{"compound": "I₆PbTh", "space_group": "P3̄1c, #163", "system": "substitutional tellurium on the iodine site, 1-in-24 replacement", "method": "HSE06", "computed widest band gap in the vicinity of the Fermi level [eV]": 1.295, "computed energy gap between occupied and unoccupied states [eV]": 1.291, "net spin magnetization integrated over the cell [Bohr magnetons]": 1, "largest on-site spin moment [Bohr magnetons]": 0.587}
{"compound": "CuEuGa₂Zn", "space_group": "I2₁2₁2₁, #24", "method": "PBEsol", "remark": "doubtful", "EuCu₂Ga₂–EuZn₂Ga₂ mixing energy (P4/nmm endmembers as reference) [meV/atom]": -1.921}
{"compound": "BrMnS₂Sb", "space_group": "C2/m, #12", "system": "substitutional chromium on the manganese site (next to 4 Br and 2 S), dopant: Cr, 16.7%", "method": "r2SCAN", "computed widest band gap in the vicinity of the Fermi level [eV]": 0.599, "computed energy gap between occupied and unoccupied states [eV]": 0.099}
{"compound": "AlCo₂Si", "space_group": "Fm3̄m, #225", "system": "substitutional gallium on the silicon site, 1-in-8 replacement", "method": "PBEsol", "electronic density of states near the Fermi level (within about 0.4 eV) [states/eV per atom]": 0.488, "spin polarisation of the electronic states near the Fermi level [%]": 21.76, "net spin magnetization integrated over the cell [Bohr magnetons]": 8.193, "largest on-site spin moment [Bohr magnetons]": 0.567}
{"compound": "ordered Hf₀.₅Zr₀.₅Au", "space_group": "P4mm, #99", "system": "neutral vacant hafnium site, supercell of 32 atoms", "method": "PBEsol", "electronic density of states near the Fermi level (within about 0.4 eV) [states/eV per atom]": 0.613}
{"compound": "AuCu3-type Sn₃Yb", "method": "BEEF-vdW", "remark": "doubtful", "electronic density of states near the Fermi level (within about 0.2 eV) [states/eV per atom]": 0.267, "average vF [10⁵ m/s]": 7.232}
{"compound": "RuIrCu2Al8", "space_group": "P422", "system": "neutral Cu vacancy (next to 8 Al and 2 Ir), 48-atom cell", "method": "r2SCAN", "electronic density of states near the Fermi level (within about 0.4 eV) [states/eV per atom]": 0.398}
{"compound": "AgBi₂Pd₉", "space_group": "P4/mmm, #123", "system": "neutral palladium antisite on the bismuth site, supercell of 24 atoms", "method": "HSE06", "electronic density of states near the Fermi level (within about 0.4 eV) [states/eV per atom]": 0.600}
{"compound": "CdHg₂Mg₂S₈Zn₃", "space_group": "Pm, #6", "method": "MACE-MPA-0 (machine-learned potential)", "volume per atom [Å3/atom]": 23}
{"compound": "Ba3Ag4Sn2", "space_group": "C2/m", "system": "(001) surface, 9.3 Å film", "method": "MS-PBEl", "vacuum work function [eV]": 3.3}
{"compound": "CaZnPtGe2", "space_group": "I-4m2", "system": "(100) surface, 6.2 Å film", "method": "BEEF-vdW", "remark": "doubtful", "electronic density of states near the Fermi level (within about 0.2 eV) [states/eV per atom]": 0.417}
{"compound": "AlAs₄B₂Ga", "space_group": "Amm2, #38", "system": "substitutional mercury on the gallium site, 1-in-4 replacement", "method": "r2SCAN", "remark": "doubtful", "net spin magnetization integrated over the cell [Bohr magnetons]": 0.220, "largest on-site spin moment [Bohr magnetons]": 0.036}